Simulation summary

NbRu4Al3 (Pmmm)
functional: MS1
volume: 13.9 Å³ per atom

YZnPO (No. 129)
functional: AM05
volume: 15.9 Å³ per atom

tetragonal BaWO4, -2% biaxial strain in the (001) plane
functional: optB88-vdW
volume: 16.5 Å³ per atom

Ba4MnZn3Ge4 (I-42m)
functional: r²SCAN
volume: 26.5 Å³ per atom